DFT results

Compound, Symmetry, Theory, Highest magnetic moment on any atom [μ_B], Magnetic polarization J [T], Absolute spin polarisation at the Fermi level [%], Energy by which FM order is favored over the best competing order [meV per magnetic atom]
ZnMn2Se4, Fd-3m, DFT-r2SCAN, 3.97, 0.62, 100, 59